Calculated properties

formula & space group & functional & remark & result \\
\hline
lutetium scandium niobium oxide (Lu2ScNbO7) & Cmcm, no. 63 & EV93 & doubtful & electron effective mass m* 1.88 mₑ \\
Cd2Na2PSb & R3m, no. 160 & r2SCAN & without LO-TO splitting & ω_max(Γ) 266 cm-1 \\